{"compound": "Fe5Co2Sn", "space_group": "I4/mmm", "method": "HSE06", "electronic density of states near the Fermi level (within about 0.2 eV) [states/eV per atom]": 0.352, "spin polarisation in the vicinity of the Fermi level [%]": -37.65, "highest spin magnetic moment among all atomic sites [μ_B]": 3.282}